Computed values

Q: What does rev-vdW-DF2 give for an ordered monolayer of the sulfonic acid C10H5F17O3S (R-SO3H → RSO3* + ½ H2, R = 1H,1H,2H,2H-perfluorodecyl) on clean copper (111) surface (2.6 molecules per nm², 1 per cell) (remark: this kind of calculation missed its lab check)?
A: The ML thickness (top atom of uncoated substrate to top atom of film, leaving out H) is 12.9 angstrom.